Computed values

formula  space group  system  functional  remark  result
Cs2Mg(H2P2O7)2·2H2O  P-1  electrons  HSE06 + SOC  -  Seebeck coefficient α for a doping density of 1e+18/cm³ at 600 K -493 μV K⁻¹; Seebeck coefficient α for a doping density of 1e+19/cm³ at 600 K -297 μV K⁻¹; Seebeck coefficient α for a doping density of 1e+20/cm³ at 600 K -123 μV K⁻¹
Al3Sn(BO3)4  R32  -  r2SCAN  without LO-TO splitting  maximum zone-center phonon frequency (no LO-TO splitting) 1330 cm⁻¹
barium hafnium oxide Ba3Hf2O7  I4/mmm  -  r2SCAN  -  maximum polar-mode LO frequency ωLO 685 cm⁻¹
chromium tin iridium oxide CrSnIrO6  P4_2nm  -  r2SCAN+U  -  average volume per atom 10.9 Å3/atom
BaGd2PdO5  P4/mbm  -  r2SCAN  -  highest phonon frequency ω_max 697 cm⁻¹; average phonon frequency 271 cm⁻¹; Debye temperature from the mean phonon frequency 520 K; widest gap in the phonon density of states 121 cm⁻¹; zero-point vibrational energy (ZPVE) 50.4 meV per atom; specific heat at constant volume at 298 K 0.296 J/g·K
manganese carbide Mn3C  Pnma  -  r2SCAN  -  highest phonon frequency ω_max 579 cm⁻¹; average phonon frequency 270 cm⁻¹; Debye temperature from the mean phonon frequency 518 K; widest gap in the phonon density of states 86 cm⁻¹; zero-point vibrational energy (ZPVE) 50.2 meV per atom; specific heat at constant volume at 298 K 0.482 J/g·K
promethium oxide Pm2O3  Ia-3  -  r2SCAN  -  F_vib(50 K) 53 meV per atom; F_vib(100 K) 51 meV per atom; F_vib(200 K) 40 meV per atom; F_vib(298 K) 20 meV per atom; F_vib(600 K) -79 meV per atom; F_vib(1000 K) -269 meV per atom
rubidium aluminum antimonide Rb6AlSb3  P2_1/m  -  r2SCAN + SOC  The undoped crystal's own electrons and holes change the coefficient by 10 μV/K or more up to 10¹⁸ per cm³ at 600 K and up to 10¹⁹ at 900 K, and the second set's often at heavier doping and lower temperature too. Those values, of which some even have their sign reversed, hang on the gap, and on giving electrons and holes the same relaxation time. r2SCAN usually makes a gap too narrow. HSE06 gives these bands a gap of 0.89 eV  relaxation-time-normalized electrical conductivity of the undoped crystal along its most conductive axis at 600 K 0.0045 ×10¹⁸ per Ω m s; relaxation-time-normalized electrical conductivity of the undoped crystal along its most conductive axis at 900 K 0.086 ×10¹⁸ per Ω m s; second-largest eigenvalue of the σ/τ tensor at zero doping and 600 K 0.0041 ×10¹⁸ per Ω m s; second-largest eigenvalue of the σ/τ tensor at zero doping and 900 K 0.075 ×10¹⁸ per Ω m s; smallest principal value of intrinsic σ/τ at 600 K 0.0020 ×10¹⁸ per Ω m s; smallest principal value of intrinsic σ/τ at 900 K 0.034 ×10¹⁸ per Ω m s